According to ωB97M-V/SMD//B3LYP-D4 with no outer waters, the aqueous species Ba(NH3)(H2O)8²⁺ (capped square antiprismatic, singlet) has a Wiberg bond order from Ba to ammonia of 0.05, a lowest Wiberg bond order from Ba to water of 0.03 and a highest Wiberg bond order from Ba to water of 0.04.